crystal; symmetry; theory; result
CsCl-type AlRu; -; GGA-PBE; "average DOS within approximately ±0.2 eV of the Fermi level 0.824 states/eV per atom; mean magnitude of the group velocity on the Fermi surface 5.374 10⁵ m/s"
Ga2CO; P3m1, no. 156; GGA-PBE; minimum optical phonon frequency ω_min at the Γ point (imaginary modes negative) 111.8 1/cm